Computed values

Calculations on a Ga atom (neighbours O at 1.84, 1.85, 1.86 and 1.92 Å; nearest metal Zn at 2.82 Å; 4.86 Å from the defect) at an O vacancy holding one H (charge 0; as H on metal; the missing O was bonded to 1 Ga and 3 Zn; nearest metals Zn at 1.4 Å, Ga at 1.8 Å, Ga at 3.2 Å, Zn at 3.4 Å and Ga at 3.6 Å) in amorphous In-Ga-Zn oxide (In:Ga:Zn = 1:3:2) with LAK on r2SCAN geometries (remark: a learned potential made the glass; this form is never the stable one in HSE06) yield a net s spin on the atom (in its PAW sphere) of 0.004 electrons, a net p spin on the atom (in its PAW sphere) of 0.004 electrons and a net d spin on the atom (in its PAW sphere) of 0.001 electrons.
Calculations on an In atom (neighbours O at 2.06, 2.09 and 2.19 Å; nearest metal In at 3.02 Å; 2.47 Å from the defect) with the most spin in its sphere at an O vacancy holding one H (charge 0; as H on metal; the missing O was bonded to 2 In and 2 Zn; nearest metals Zn at 1.9 Å, In at 2.0 Å, In at 2.5 Å, Zn at 2.8 Å and In at 3.5 Å) in amorphous InGaZnO₄ cooled from the melt at 270 K/ps with r2SCAN meta-GGA (remark: a learned potential made the glass; this form is never the stable one in HSE06) yield a net s spin on the atom (in its PAW sphere) of 0.143 electrons, a net p spin on the atom (in its PAW sphere) of 0.100 electrons and a net d spin on the atom (in its PAW sphere) of 0.004 electrons.
With HSE06 on r2SCAN geometries, we obtain for an O atom (neighbours Ga at 1.80 Å (which has 4 O), Ga at 1.83 Å (3 O); 2.41 Å from the defect) at an O vacancy (charge +1; the missing O was bonded to 3 Ga; nearest metals Ga at 1.8 Å, Ga at 2.1 Å, Ga at 2.6 Å, Ga at 3.1 Å and Ga at 3.1 Å) in Ga-Zn-O in the amorphous phase (Ga:Zn at. ratio 5:1) (remark: a learned potential made the glass; this form is never the stable one in HSE06) a net s spin on the atom (in its PAW sphere) of 0.008 electrons and a net p spin on the atom (in its PAW sphere) of 0.085 electrons.
Calculations on a Ga atom (neighbours O at 1.84, 1.84, 1.85 and 1.91 Å; nearest metal Ga at 3.12 Å; 4.7 Å from the defect) at an O vacancy (charge +1; the missing O was bonded to 2 Ga and 1 Zn; nearest metals Ga at 1.6 Å, Zn at 2.6 Å, Ga at 2.7 Å, Ga at 3.1 Å and Zn at 3.2 Å) in Ga-Zn-O in the amorphous phase (Ga:Zn at. ratio 1:1) with HSE06 on r2SCAN geometries (remark: a learned potential made the glass; this form is never the stable one in HSE06) yield a net s spin on the atom (in its PAW sphere) of 0.001 electrons, a net p spin on the atom (in its PAW sphere) of 0.001 electrons and a net d spin on the atom (in its PAW sphere) of 0.001 electrons.
With r2SCAN meta-GGA, we obtain for an In atom (neighbours O at 2.04, 2.12, 2.20 and 2.27 Å; nearest metal Zn at 2.99 Å; 2.3 Å from the defect) with the most spin in its sphere at an O vacancy (charge +1; the missing O was bonded to 1 In and 2 Zn; nearest metals Zn at 2.0 Å, Zn at 2.3 Å, In at 2.3 Å, Ga at 3.3 Å and Ga at 3.5 Å) in amorphous In-Ga-Zn oxide (In:Ga:Zn = 1:1:2) (remark: a learned potential made the glass; it may ionize in a larger cell; this form is never the stable one in HSE06) a net s spin on the atom (in its PAW sphere) of 0.072 electrons, a net p spin on the atom (in its PAW sphere) of 0.033 electrons and a net d spin on the atom (in its PAW sphere) of 0.006 electrons.
Calculations on an In atom (neighbours O at 2.09, 2.12, 2.16, 2.18, 2.19 and 2.21 Å; nearest metal Ga at 2.92 Å; 3.28 Å from the defect) at interstitial H (charge 0; as H on metal; nearest metals Zn at 1.8 Å, Ga at 2.2 Å, In at 3.2 Å, In at 3.3 Å and Ga at 3.3 Å) in In-Ga-Zn oxide (amorphous, 1:2:1 metal atomic ratio) with r2SCAN meta-GGA (remark: a learned potential made the glass; the structure isn't a minimum in HSE06; this form is never the stable one in HSE06) yield a net s spin on the atom (in its PAW sphere) of -0.001 electrons, a net p spin on the atom (in its PAW sphere) of -0.001 electrons and a net d spin on the atom (in its PAW sphere) of 0.000 electrons.
Calculations on an In atom (neighbours O at 2.02, 2.12, 2.25 and 2.43 Å; H at 1.80 Å; nearest metal In at 3.27 Å; 1.8 Å from the defect) at an O vacancy holding one H (charge 0; as H on metal; the missing O was bonded to 3 In and 1 Ga; nearest metals In at 2.1 Å, In at 2.4 Å, Ga at 2.6 Å, In at 3.0 Å and In at 3.0 Å) in In-Ga-Zn oxide (amorphous, 4:1:1 metal atomic ratio) with r2SCAN meta-GGA (remark: a learned potential made the glass; this form is never the stable one in HSE06) yield a net s spin on the atom (in its PAW sphere) of 0.004 electrons, a net p spin on the atom (in its PAW sphere) of 0.005 electrons and a net d spin on the atom (in its PAW sphere) of 0.001 electrons.
With HSE06 on r2SCAN geometries, we obtain for a Ga atom (neighbours O at 1.81, 1.82 and 1.84 Å; nearest metal Ga at 2.75 Å; 2.63 Å from the defect) at an O vacancy (charge +1; the missing O was bonded to 3 Ga; nearest metals Ga at 1.5 Å, Ga at 2.2 Å, Ga at 2.6 Å, Zn at 3.3 Å and Ga at 3.3 Å) in Ga-Zn-O in the amorphous phase (Ga:Zn at. ratio 2:1) (remark: a learned potential made the glass; this form is never the stable one in HSE06) a net s spin on the atom (in its PAW sphere) of 0.047 electrons, a net p spin on the atom (in its PAW sphere) of 0.086 electrons and a net d spin on the atom (in its PAW sphere) of 0.018 electrons.